Compound  Symmetry  System  Functional  Ionization potential [eV]
LaSi₂NbO₈  I4̄m2, #119  (100) surface, t_film = 3.4 Å  DFT (PBEsol)  6.75